| crystal | system | functional | remark | Arrhenius activation energy of molecular desorption (250 °C) [eV] | log10 of the rate constant of molecular desorption in s⁻¹ (150 °C) | log10 of the rate constant of molecular desorption in s⁻¹ (250 °C) | log10 of the rate constant of molecular desorption in s⁻¹ (350 °C) | log10 of the rate constant of molecular desorption in s⁻¹ (450 °C) |
|---|---|---|---|---|---|---|---|---|
| amorphous SiO2 with 4.1 OH per nm² | Mo(C6H6)2 adsorbed, 1.45 nm² cell | transition-state theory on optB88-vdW//r2SCAN+rVV10 | not checked against measurements; a structure isn't fully relaxed; one patch of a glass that a learned potential made; the slab has a lower form | 1.07 | 4.0 | 6.5 | 8.1 | 9.3 |